Compound, Symmetry, Case, Method, Remark, Result
pseudomorphic Ti on W(100), -, 3 monolayers, r2SCAN+rVV10, the slab's magnetism may be an artefact, "E_vac − EF 3.37 eV; shortest interfacial bond length to substrate W 2.74 angstrom; abs(ms) per atom in the topmost layer, Hirshfeld partitioning 0.11 Bohr magnetons; top-layer εd relative to EF 1.13 eV"
bare Mo(110) slab, -, "surface Mo atom (bonded to 10 Mo, and to O and C of the adsorbate; level with the adsorbate-free surface's top heavy atom; one of 3 alike) beside intact adsorbed tricarbonyl(1,3-cyclohexadiene)ruthenium, surface concentration Γ = 0.89 nm⁻²", r2SCAN ΔSCF on r2SCAN+rVV10 geometries, "its lab check passed, but had no case like this", BE(Mo 3d5/2) relative to the Fermi edge with single-line experimental calibration 227.86 eV; Mo 3d5/2 BE shift from the substrate signal -0.04 eV; initial-state term of ΔEB(Mo 3d5/2) relative to the substrate line 0.05 eV; final-state contribution to the Mo 3d5/2 core-level shift relative to the substrate peak -0.09 eV
α-cristobalite SiO2(101) surface with a single-silanol density of 4.9 nm⁻², -, "reaction O-H* + RuCp2 → O-Ru(C5H5)* + CpH (first ligand exchange), surface supercell of 1.63 nm²", ωB97M-V//r2SCAN+rVV10, r2SCAN+rVV10 missed its lab check on barriers, "energy barrier measured from the adsorbed state 2.11 eV; ETS − E(separated reactants) 1.24 eV; reverse reaction barrier relative to the adsorbed product state 0.63 eV; energetic span of the reaction path, desorption included (largest rise from any state to a later one) 3.12 eV"
diamond-cubic Ge, Fd-3m, "interstitial H, in the lowest form on its migration path", r2SCAN, this method missed its lab check, "relaxation volume for q = -1, EF at the VBM 4.5 Å^3; relaxation volume for q = -1, EF at the CBM -2.9 Å^3"
borophosphosilicate glass with three B and two P to 14 Si (modelled as Si28B6P4O75), -, one HF molecule, r2SCAN+rVV10, "not checked against measurements; the glass is a bond-switching model; for the intact gas, which may also react with the glass", "solution energy E_sol at the lowest-energy site (gas-phase reference, negative = bound, median over 5 simulation cells) -0.71 eV; dissolution energy at the most favorable site including zero-point energy (referenced to the free gas, negative for binding, median across 5 cells) -0.64 eV"
"p(2×2)-O/Ir(111) (0.25 ML, fcc hollow)", -, "I atom (in HfI3; bonded to Hf) of reacted HfI4 (split into HfI3 (on Ir and O) and I (on Ir)), surface concentration Γ = 0.98 nm⁻²", PBEsol ΔSCF on r2SCAN+rVV10 geometries, "not checked against measurements; other products may be lower; a charge-transfer final state, so the main line may lie higher", "chemical shift of the iodine 3d5/2 binding energy relative to iodine bonded to hafnium in HfI4 vapour, corrected by adding the work function of the adsorbate-free surface -1.71 eV"
"In-Ga-Zn oxide (amorphous, 3:1:2 metal atomic ratio)", -, "O atom (neighbours In at 2.08 Å (which has 6 O), In at 2.14 Å (5 O), In at 2.15 Å (5 O), In at 2.63 Å (5 O); 2.65 Å from the defect) at an O vacancy (charge 0; the missing O was bonded to 3 In; nearest metals In at 1.8 Å, In at 1.8 Å, In at 2.1 Å, Ga at 3.6 Å and Zn at 3.7 Å)", LAK on r2SCAN geometries, such values missed their lab check; a learned potential made the glass, ¹⁷O C_Q 3.18 MHz; EFG tensor asymmetry 0.44
wurtzite GaN, P63mc, "Pb on Ga's site, net spin 0 μB at charge +1 and 1 μB at charge 0", r2SCAN + one-dimensional multiphonon theory with HSE06 coupling, "other routes probably dominate; such values missed their lab check badly, and real capture can be far faster", "direct non-radiative multiphonon capture cross-section for holes at 300 K, defect initially in charge state 0 8.9e-24 cm²"